Simulation summary

formula & system & theory & remark & isotropic hyperfine parameter for ⁶⁹Ga [MHz] & principal value of A(⁶⁹Ga) with the smallest magnitude [MHz] & ⁶⁹Ga hyperfine principal value (intermediate in magnitude) [MHz] & ⁶⁹Ga hyperfine principal value (largest in magnitude) [MHz] \\
\hline
InGaZnO4 with an amorphous structure & Ga atom (neighbours O at 1.83, 1.83 and 1.85 Å; nearest metal Zn at 3.03 Å; 1.85 Å from the defect) with the most spin in its sphere at an O vacancy (charge +1; the missing O was bonded to 1 In, 1 Ga and 1 Zn; nearest metals Ga at 1.9 Å, Zn at 2.3 Å, In at 2.5 Å, Zn at 3.2 Å and In at 3.4 Å) & DFT-r2SCAN & not checked against measurements; a learned potential made the glass; it may ionize in a larger cell; this method's Ga and In couplings were 30 to 70% too small in two measured radicals; the isotropic part lacks core polarization; this form is never the stable one in HSE06 & 1852 & 1791 & 1792 & 1972 \\